Computed values

BaGa2Sb2O7 (R32) by r2SCAN meta-GGA -> centre of the most intense infrared absorption band 628 cm^-1, intensity of the strongest IR band 2914 km/mol, sum of infrared (IR) band intensities 6736 km/mol, highest polar longitudinal optical phonon frequency 921 cm^-1
lautite (CuAsS) (Pnma), electrons by r²SCAN + spin-orbit coupling (remark: The undoped crystal's own electrons and holes change the coefficient by 10 μV/K or more up to 10¹⁹ per cm³ at 300 K, up to 10²⁰ at 600 K and up to 10²⁰ at 900 K, and the second set's often at heavier doping and lower temperature too. Those values hang on the overlap, and on giving electrons and holes the same relaxation time. r2SCAN can close a real gap. HSE06 gives these bands a gap of 0.57 eV) -> Seebeck coefficient S at T = 900 K and doping concentration 1e+18 cm⁻³ -62 μV K⁻¹, Seebeck coefficient S at T = 900 K and doping concentration 1e+19 cm⁻³ -71 μV K⁻¹, Seebeck coefficient S at T = 900 K and doping concentration 1e+20 cm⁻³ -136 μV K⁻¹, Seebeck coefficient S at T = 900 K and doping concentration 1e+21 cm⁻³ -95 μV K⁻¹
stannite-type Ag2ZnSnS4 by r²SCAN + spin-orbit coupling (remark: The undoped crystal's own electrons and holes change the coefficient by 10 μV/K or more up to 10¹⁸ per cm³ at 600 K and up to 10¹⁹ at 900 K, and the second set's often at heavier doping and lower temperature too. Those values, of which some even have their sign reversed, hang on the gap, and on giving electrons and holes the same relaxation time. r2SCAN usually makes a gap too narrow. HSE06 gives these bands a gap of 1.34 eV) -> intrinsic S at 600 K -388 μV K⁻¹, intrinsic S at 900 K -265 μV K⁻¹
monoclinic IrSiS (P2_1) by r2SCAN meta-GGA (remark: signs depend on the cell's orientation) -> piezoelectric coefficient d34 -1.3 pC/N, piezoelectric coefficient d36 0.0 pC/N
hexagonal LiMg(NH3)2(BH4)3 (P6_3/m) by r2SCAN meta-GGA -> root-mean-square displacement of Li along one axis at 0 K 0.118 Å, root-mean-square displacement of Mg along one axis at 0 K 0.066 Å, root-mean-square displacement of B along one axis at 0 K 0.083 Å, root-mean-square displacement of N along one axis at 0 K 0.085 Å, root-mean-square displacement of H along one axis at 0 K 0.168 Å
titanite-type CaSi2O5, at a temperature of 600 K by r2SCAN meta-GGA -> upper cut-off frequency enclosing 50% of the integrated spectral thermal conductivity κ(ω) for 100 nm grains 141 cm^-1, upper cut-off frequency enclosing 90% of the integrated spectral thermal conductivity κ(ω) for 100 nm grains 535 cm^-1
Na2HPO4 (P21/c) by r2SCAN meta-GGA -> √⟨u_a²⟩ of P at 298 K 0.093 Å, rms displacement of P along the b axis at 298 K 0.088 Å, root mean square atomic displacement (P, ∥ c, 298 K) 0.091 Å, √⟨u_a²⟩ of O at 298 K 0.125 Å, rms displacement of O along the b axis at 298 K 0.114 Å, root mean square atomic displacement (O, ∥ c, 298 K) 0.123 Å
SrMg2BiSb (P3m1), electrons by r²SCAN + spin-orbit coupling (remark: The undoped crystal's own electrons and holes change the coefficient by 10 μV/K or more up to 10¹⁸ per cm³ at 900 K, and the second set's often at heavier doping and lower temperature too. Those values hang on the gap, and on giving electrons and holes the same relaxation time. r2SCAN usually makes a gap too narrow. HSE06 gives these bands a gap of 0.86 eV) -> largest ratio of power factor to scattering time at 300 K 17 ×10¹⁰ W/(m K² s), largest ratio of power factor to scattering time at 600 K 45 ×10¹⁰ W/(m K² s), largest ratio of power factor to scattering time at 900 K 73 ×10¹⁰ W/(m K² s)